Computed values

orthorhombic Th2B2C3 in #58 | DFT (r2SCAN) | bulk modulus: 165 GPa
CaSeO4 in I41/a | r2SCAN+rVV10 | bulk modulus: 94 GPa
orthorhombic LiPtZn3 in #63 | DFT (r2SCAN) | bulk modulus: 109 GPa
Sr2CdAs2 in Cmc21 | r2SCAN+rVV10 | bulk modulus: 45 GPa